First-principles data

(100) Na<sub>2</sub>InGaSe<sub>4</sub> surface (I-4), 6.7 Å thick film / r²SCAN / electron affinity (EA): 4.0 eV
(010) Pt<sub>6</sub>Ge<sub>3</sub>Si surface (Amm2), 3.5 Å thick film / GGA-PBEsol / electron affinity (EA): 4.8 eV
KLiS (P63/mmc), (11-20) surface, 10.4 Å film / HSE / electron affinity (EA): 1.6 eV
(010) Mg<sub>2</sub>CdZnO<sub>4</sub> surface (Cm), 5.0 Å thick film / r²SCAN / electron affinity (EA): 3.5 eV
(010) AgInSTe surface (Cc), 8.6 Å thick film / HSE / electron affinity (EA): 4.0 eV
KAuCdS2 (P2/c), (010) surface, 5.3 Å film / HSE / electron affinity (EA): 2.4 eV
BaCrO4 (I41/amd), (110) surface, 8.3 Å film / SCAN+rVV10 / electron affinity (EA): 4.2 eV
(010) KHO surface (P2<sub>1</sub>/c), 3.9 Å thick film / HSEsol / electron affinity (EA): 0.8 eV
(11-20) MgBeZn<sub>2</sub>Te<sub>4</sub> surface (P3m1), 4.2 Å thick film / GGA-PBEsol / electron affinity (EA): 2.9 eV
(010) W<sub>2</sub>MoVO<sub>8</sub> surface (Cmm2), 6.8 Å thick film / HSE / electron affinity (EA): 5.4 eV
AlGeTe<sub>3</sub> (P-31m), isolated sheet, 1-layer slab / HISS / electron affinity (EA): 3.7 eV
(11-20) BaRhO<sub>6</sub>I surface (P312), 5.2 Å thick film / GGA-PBEsol / electron affinity (EA): 4.6 eV
FrZnBi, (11-20)-oriented slab, around 9 angstroms thick, outermost bismuth swapped out for arsenic / r²SCAN / electron affinity (EA): 2.2 eV
(010) PbCdOCl<sub>2</sub> surface (P2<sub>1</sub>/c), 18.1 Å thick film / BEEF-vdW / electron affinity (EA): 3.8 eV
MgSnO<sub>2</sub> (Pmm2), isolated sheet, 2-layer / DFT-LDA (remark: doubtful) / electron affinity (EA): 2.5 eV
(100) Cs<sub>2</sub>CdGeTe<sub>4</sub> surface (I-42m), 4.5 Å thick film / HSE / electron affinity (EA): 3.2 eV
Cs2OsO2Cl4 (I4/mmm), (100) surface, 10.8 Å film / HISS / electron affinity (EA): 3.7 eV
(010) AgZnGaS<sub>3</sub> surface (Cm), 7.6 Å thick film / DFT-LDA / electron affinity (EA): 4.3 eV
(100) La<sub>2</sub>TaN<sub>3</sub>O surface (Immm), 5.9 Å thick film / r²SCAN / electron affinity (EA): 1.9 eV
(11-20) SrIn<sub>2</sub>N<sub>2</sub> surface (P6<sub>3</sub>/mmc), 7.0 Å thick film / GGA-PBEsol / electron affinity (EA): 3.0 eV
(010) Ag<sub>2</sub>CdSiSSe<sub>3</sub> surface (Cm), 12.2 Å thick film / HSE / electron affinity (EA): 4.3 eV
CsIF (I4/mmm), (110) surface, 12.3 Å film / mBEEF / electron affinity (EA): 2.9 eV
(10-11) Y<sub>4</sub>Zr<sub>3</sub>O<sub>12</sub> surface (R-3), 9.6 Å thick film / vdW-DF3-opt1 / electron affinity (EA): 2.0 eV
LaCoC2 (Cc), (010) surface, 13.5 Å film / r2SCAN+rVV10 / electron affinity (EA): 2.9 eV